## amorphous mixed oxide of indium, gallium and zinc in the atomic proportions 2:1:3, O atom (bonded to 2 In and 2 Zn; 3.81 Å from the defect) at interstitial H (charge -1; as a hydroxyl; nearest metals Zn at 2.4 Å, Ga at 2.4 Å, In at 2.6 Å, In at 2.8 Å and Zn at 3.0 Å)
DFT-r2SCAN results
remark: not checked against measurements; a learned potential made the glass; metals trap two of the electrons, and in HSE06 such forms are almost never as stable as charge +1; without the cell's charged background, about 0.2 eV higher per unit of positive charge; with the core hole its sign may differ
O 1s XPS binding energy shift (initial-state approximation) referenced to the mean of all O sites in the defect-free film: -0.47 eV
O 1s binding energy shift without final-state effects, relative to the same atom in the absence of the defect: -0.06 eV

## amorphous In-Ga-Zn oxide (In:Ga:Zn = 1:2:1), O atom (bonded to 1 In, 1 Ga and 1 Zn; 2.82 Å from the defect) at an O vacancy (charge 0; the missing O was bonded to 1 In, 1 Ga and 1 Zn; nearest metals In at 1.3 Å, Ga at 1.7 Å, Zn at 3.2 Å, In at 3.4 Å and Zn at 3.5 Å)
DFT-r2SCAN results
remark: not checked against measurements; a learned potential made the glass; includes a lasting rearrangement of the glass; with the core hole its sign may differ
O 1s XPS binding energy shift (initial-state approximation) referenced to the mean of all O sites in the defect-free film: 0.34 eV
O 1s binding energy shift without final-state effects, relative to the same atom in the absence of the defect: 0.32 eV